compound & symmetry & case & method & remark & isotropic ⁶⁹Ga hyperfine coupling a [MHz] & axial ⁶⁹Ga hyperfine coupling b (A∥ = a + 2b) [MHz] \\
\hline
wurtzite GaN & P63mc & V_Ga-Ge_Ga, charge +1, spin 3/2, about C1 symmetry, nucleus: Ga with 4 N at 1.92 to 1.97 Å, 4.77 Å from the atom with the most spin & DFT-HSE06 & the ground state is unsure; the isotropic part lacks core polarization & -34.4 & 0.27 \\